DFT results

Compound & Symmetry & Theory & Result \\
\hline
B2NbW & Amm2, no. 38 & r2SCAN & unscreened Drude plasma frequency ħω_p 6.25 eV; lowest of the three principal unscreened plasma energies 5.53 eV; −Re(ε)/Im(ε) at a wavelength of 633 nm 0.06; solar-weighted absorptance of an optically thick sample 39 %; visible light transmittance of a 10 nm film 25 %; width of the energy range where the principal components of Re ε differ in sign 0.00 eV \\
Si2SnY2 & P4/mbm, no. 127 & r2SCAN & unscreened Drude plasma frequency ħω_p 3.47 eV; lowest of the three principal unscreened plasma energies 3.18 eV; lowest plasmon frequency 14.81 eV; −Re(ε)/Im(ε) at a wavelength of 633 nm 0.16; solar-weighted absorptance of an optically thick sample 40 %; visible light transmittance of a 10 nm film 22 % \\
BaGaPRu & P4/nmm, no. 129 & r2SCAN & unscreened Drude plasma frequency ħω_p 4.68 eV; lowest of the three principal unscreened plasma energies 1.01 eV; lowest plasmon frequency 10.50 eV; −Re(ε)/Im(ε) at a wavelength of 633 nm 0.47; solar-weighted absorptance of an optically thick sample 43 %; visible light transmittance of a 10 nm film 43 % \\
Al4MnRh5 & P4/mmm, no. 123 & r2SCAN & unscreened Drude plasma frequency ħω_p 4.09 eV; lowest of the three principal unscreened plasma energies 3.64 eV; lowest plasmon frequency 19.65 eV; solar-weighted absorptance of an optically thick sample 46 %; visible light transmittance of a 10 nm film 27 %; width of the energy range where the principal components of Re ε differ in sign 0.00 eV \\
CuGaIrSr & R3m, no. 160 & r2SCAN & unscreened Drude plasma frequency ħω_p 4.60 eV; lowest of the three principal unscreened plasma energies 2.51 eV; lowest plasmon frequency 12.36 eV; −Re(ε)/Im(ε) at a wavelength of 633 nm 0.51; solar-weighted absorptance of an optically thick sample 42 %; visible light transmittance of a 10 nm film 38 % \\
AgCaMgY & P4mm, no. 99 & r2SCAN & unscreened Drude plasma frequency ħω_p 3.83 eV; lowest of the three principal unscreened plasma energies 3.26 eV; lowest plasmon frequency 10.62 eV; −Re(ε)/Im(ε) at a wavelength of 633 nm 0.51; solar-weighted absorptance of an optically thick sample 37 %; visible light transmittance of a 10 nm film 44 % \\
Ni4P2Ta & P42/mnm, no. 136 & r2SCAN & unscreened Drude plasma frequency ħω_p 2.81 eV; lowest of the three principal unscreened plasma energies 2.71 eV; lowest plasmon frequency 22.48 eV; solar-weighted absorptance of an optically thick sample 44 %; visible light transmittance of a 10 nm film 30 %; width of the energy range where the principal components of Re ε differ in sign 0.00 eV \\
In3Pd4SbSr2 & P-4m2, no. 115 & r2SCAN & unscreened Drude plasma frequency ħω_p 4.24 eV; lowest of the three principal unscreened plasma energies 2.64 eV; lowest plasmon frequency 10.58 eV; −Re(ε)/Im(ε) at a wavelength of 633 nm 1.3; solar-weighted absorptance of an optically thick sample 32 %; visible light transmittance of a 10 nm film 43 % \\
CGaMo2 MAX phase & - & r2SCAN & unscreened Drude plasma frequency ħω_p 5.22 eV; lowest of the three principal unscreened plasma energies 3.69 eV; lowest plasmon frequency 22.98 eV; −Re(ε)/Im(ε) at a wavelength of 633 nm 0.16; solar-weighted absorptance of an optically thick sample 42 %; visible light transmittance of a 10 nm film 35 % \\
Au12Ba2Pt5 & R-3m, no. 166 & r2SCAN & unscreened Drude plasma frequency ħω_p 3.50 eV; lowest of the three principal unscreened plasma energies 3.26 eV; −Re(ε)/Im(ε) at a wavelength of 633 nm 0.11; solar-weighted absorptance of an optically thick sample 43 %; visible light transmittance of a 10 nm film 28 %; width of the energy range where the principal components of Re ε differ in sign 0.00 eV \\
AuYZn & Pnma, no. 62 & r2SCAN & unscreened Drude plasma frequency ħω_p 4.05 eV; lowest of the three principal unscreened plasma energies 3.34 eV; lowest plasmon frequency 7.18 eV; −Re(ε)/Im(ε) at a wavelength of 633 nm 0.71; solar-weighted absorptance of an optically thick sample 36 %; visible light transmittance of a 10 nm film 38 % \\
Au4La3Si2 & C2/m, no. 12 & r2SCAN & unscreened Drude plasma frequency ħω_p 2.86 eV; lowest of the three principal unscreened plasma energies 2.03 eV; lowest plasmon frequency 12.58 eV; −Re(ε)/Im(ε) at a wavelength of 633 nm 0.21; solar-weighted absorptance of an optically thick sample 46 %; visible light transmittance of a 10 nm film 34 % \\
UCoAl4 & P-62m & r2SCAN & unscreened Drude plasma frequency ħω_p 1.57 eV; lowest of the three principal unscreened plasma energies 1.47 eV; lowest plasmon frequency 16.03 eV; −Re(ε)/Im(ε) at a wavelength of 633 nm 0.04; solar-weighted absorptance of an optically thick sample 40 %; visible light transmittance of a 10 nm film 19 % \\
Ge4La3Pt2 & C2/m, no. 12 & r2SCAN & unscreened Drude plasma frequency ħω_p 2.90 eV; lowest of the three principal unscreened plasma energies 2.17 eV; lowest plasmon frequency 13.74 eV; solar-weighted absorptance of an optically thick sample 46 %; visible light transmittance of a 10 nm film 28 %; width of the energy range where the principal components of Re ε differ in sign 0.00 eV \\
Ca2RhIn & Cm & r2SCAN+rVV10 & unscreened Drude plasma frequency ħω_p 3.73 eV; lowest of the three principal unscreened plasma energies 2.45 eV; lowest plasmon frequency 10.55 eV; −Re(ε)/Im(ε) at a wavelength of 633 nm 0.08; solar-weighted absorptance of an optically thick sample 46 %; visible light transmittance of a 10 nm film 35 % \\
Cr2Si2Y & I4/mmm, no. 139 & r2SCAN & unscreened Drude plasma frequency ħω_p 3.10 eV; lowest of the three principal unscreened plasma energies 2.65 eV; lowest plasmon frequency 17.23 eV; solar-weighted absorptance of an optically thick sample 51 %; visible light transmittance of a 10 nm film 24 %; width of the energy range where the principal components of Re ε differ in sign 0.00 eV \\
EuGe2Ni2 & I4/mmm, no. 139 & r2SCAN & unscreened Drude plasma frequency ħω_p 4.02 eV; lowest of the three principal unscreened plasma energies 3.55 eV; −Re(ε)/Im(ε) at a wavelength of 633 nm 0.16; solar-weighted absorptance of an optically thick sample 43 %; visible light transmittance of a 10 nm film 45 %; avg. Im ε_inter for λ from 800 to 2500 nm 30 \\
Bi3Ni & Pnma, no. 62 & r2SCAN+rVV10 & unscreened Drude plasma frequency ħω_p 3.33 eV; lowest of the three principal unscreened plasma energies 2.43 eV; lowest plasmon frequency 15.64 eV; −Re(ε)/Im(ε) at a wavelength of 633 nm 0.01; solar-weighted absorptance of an optically thick sample 38 %; visible light transmittance of a 10 nm film 18 % \\
Cu3Si (tricopper silicide) & P63/mmc, no. 194 & r2SCAN & unscreened Drude plasma frequency ħω_p 7.40 eV; lowest of the three principal unscreened plasma energies 7.20 eV; solar-weighted absorptance of an optically thick sample 31 %; visible light transmittance of a 10 nm film 27 %; avg. Im ε_inter for λ from 800 to 2500 nm 17 \\
FeNi3 & C2/m & r2SCAN & unscreened Drude plasma frequency ħω_p 6.66 eV; lowest of the three principal unscreened plasma energies 6.15 eV; lowest plasmon frequency 11.66 eV; −Re(ε)/Im(ε) at a wavelength of 633 nm 0.29; solar-weighted absorptance of an optically thick sample 31 %; visible light transmittance of a 10 nm film 17 % \\
GaHfRhSc & P4mm, no. 99 & r2SCAN & unscreened Drude plasma frequency ħω_p 4.26 eV; lowest of the three principal unscreened plasma energies 4.17 eV; lowest plasmon frequency 14.86 eV; solar-weighted absorptance of an optically thick sample 44 %; visible light transmittance of a 10 nm film 25 %; width of the energy range where the principal components of Re ε differ in sign 0.00 eV \\
Al5CuPd6 & Immm, no. 71 & r2SCAN & unscreened Drude plasma frequency ħω_p 7.27 eV; lowest of the three principal unscreened plasma energies 6.90 eV; lowest plasmon frequency 17.38 eV; −Re(ε)/Im(ε) at a wavelength of 633 nm 2.0; solar-weighted absorptance of an optically thick sample 25 %; visible light transmittance of a 10 nm film 59 % \\
CuGaIrNi & F-43m, no. 216 & r2SCAN & unscreened Drude plasma frequency ħω_p 5.19 eV; lowest plasmon frequency 15.22 eV; −Re(ε)/Im(ε) at a wavelength of 633 nm 0.22; solar-weighted absorptance of an optically thick sample 40 %; visible light transmittance of a 10 nm film 26 %; avg. Im ε_inter for λ from 800 to 2500 nm 32 \\
BiSe5Y5 & C2/m, no. 12 & r2SCAN+rVV10 & unscreened Drude plasma frequency ħω_p 3.54 eV; lowest of the three principal unscreened plasma energies 3.08 eV; lowest plasmon frequency 1.44 eV; photon-energy span of the clear window above the plasmon 0.53 eV; solar-weighted absorptance of an optically thick sample 65 %; visible light transmittance of a 10 nm film 74 % \\
AgBa2CuN & P21/m, no. 11 & r2SCAN+rVV10 & unscreened Drude plasma frequency ħω_p 2.42 eV; lowest of the three principal unscreened plasma energies 0.81 eV; solar-weighted absorptance of an optically thick sample 60 %; visible light transmittance of a 10 nm film 37 %; width of the energy range where the principal components of Re ε differ in sign 0.51 eV; avg. Im ε_inter for λ from 800 to 2500 nm 9.3 \\
Sc2Ir5GeSi2 & P4/mbm & r2SCAN & unscreened Drude plasma frequency ħω_p 4.78 eV; lowest of the three principal unscreened plasma energies 2.25 eV; lowest plasmon frequency 20.22 eV; solar-weighted absorptance of an optically thick sample 45 %; visible light transmittance of a 10 nm film 26 %; width of the energy range where the principal components of Re ε differ in sign 0.34 eV \\
AgAlAu6 & P4/mmm, no. 123 & r2SCAN & unscreened Drude plasma frequency ħω_p 7.67 eV; −Re(ε)/Im(ε) at a wavelength of 633 nm 1.5; solar-weighted absorptance of an optically thick sample 22 %; visible light transmittance of a 10 nm film 43 %; width of the energy range where the principal components of Re ε differ in sign 0.00 eV; avg. Im ε_inter for λ from 800 to 2500 nm 21 \\
Ag5Ba6In & Immm, no. 71 & r2SCAN & unscreened Drude plasma frequency ħω_p 2.94 eV; lowest of the three principal unscreened plasma energies 2.67 eV; lowest plasmon frequency 6.60 eV; solar-weighted absorptance of an optically thick sample 47 %; visible light transmittance of a 10 nm film 46 %; width of the energy range where the principal components of Re ε differ in sign 0.00 eV \\
AuNbRhRu & Pmmm, no. 47 & r2SCAN & unscreened Drude plasma frequency ħω_p 4.50 eV; lowest of the three principal unscreened plasma energies 3.89 eV; lowest plasmon frequency 12.98 eV; solar-weighted absorptance of an optically thick sample 35 %; visible light transmittance of a 10 nm film 9 %; width of the energy range where the principal components of Re ε differ in sign 0.00 eV \\
LaLiSb2 & P4/nmm, no. 129 & r2SCAN+rVV10 & unscreened Drude plasma frequency ħω_p 3.92 eV; lowest of the three principal unscreened plasma energies 0.65 eV; lowest plasmon frequency 13.96 eV; solar-weighted absorptance of an optically thick sample 52 %; visible light transmittance of a 10 nm film 39 %; width of the energy range where the principal components of Re ε differ in sign 0.97 eV \\
Ag6Al4Ca & P-6m2, no. 187 & r2SCAN & unscreened Drude plasma frequency ħω_p 5.83 eV; lowest of the three principal unscreened plasma energies 5.38 eV; lowest plasmon frequency 10.81 eV; −Re(ε)/Im(ε) at a wavelength of 633 nm 0.99; solar-weighted absorptance of an optically thick sample 24 %; visible light transmittance of a 10 nm film 31 % \\
Ni3Sn-type Ni3Zr & - & r2SCAN & unscreened Drude plasma frequency ħω_p 2.51 eV; lowest of the three principal unscreened plasma energies 2.22 eV; lowest plasmon frequency 10.34 eV; solar-weighted absorptance of an optically thick sample 40 %; visible light transmittance of a 10 nm film 13 %; width of the energy range where the principal components of Re ε differ in sign 0.00 eV \\